InGaAlAs3 (100) surface [Imm2, orthorhombic], film 8.3 angstroms in thickness by DFT-HSE06 => calculated bandgap energy 1.7 eV